Simulation summary

When NaVO3 (C2/c) is measured, the formation enthalpy is -1147 kJ/mol, or -2.378 eV/atom (monoclinic, 298 K). SCAN gives alpha-sodium metavanadate [C2/c, #15] (remark: doubtful: it includes the strain energy of another functional's geometry) a ΔH_f of -2.56 eV per atom.